Simulation summary

Ga3PO7 (R3m), neutral O interstitial, 33-atom cell, from the pure elements by SevenNet-l3i5 (machine-learned potential) → formation enthalpy 2.29 eV
tungsten difluoride dioxide (Pmc2$_1$) by PBE → calculated bandgap energy 2.04 eV